Compound  System  Theory  Remark  +2/+1 CTL referenced to the 4H-SiC VBM [eV]  +1/0 CTL referenced to the 4H-SiC VBM [eV]  0/-2 CTL referenced to the 4H-SiC VBM [eV]
V_C near the interface of SiO2 on the polar faces of 4H-SiC, model 3  distance 5.8 Å into the 4H-SiC layer from interface 2, 4H-SiC C-face (000-1) / SiO2, site with 4 bonds to Si  HISS  one site in one model; the same calculation in HSE06 missed its lab check  1.80  1.91  3.21